## tetragonal PbTiO$_{3}$ (space group P4mm)
PBEsol results
lattice constant a: 3.875 Å
lattice constant c: 4.190 Å
density: 7.998 g/cm³
mean distance to the nearest neighbour: 1.999 Å
mean distance from Pb to its 8 nearest neighbours: 2.645 Å
lab value: a = 3.904, c = 4.15 Å (tetragonal perovskite, 298 K), density 7.94 g/cm³ (tetragonal, calculated from crystal structure)

## Ga$_{24}$SbTe$_{17}$Se$_{6}$ (space group P31m)
r2SCAN+D3(BJ) results
lattice constant a: 6.941 Å
lattice constant c: 33.01 Å